[PBEsol] trigonal BaMg2P2O8 [P-3], -3% biaxial strain in the (0001) plane, other dimensions held (remark: doubtful): hole mass (harmonic mean over directions) = 4.582 m_e
[r2SCAN] Ba3HfTi2O9 [Amm2], -2.25% biaxial strain in the (010) plane, other dimensions held: hole mass (harmonic mean over directions) = 1.274 m_e, mean in-plane stress, positive in tension = -9.498 GPa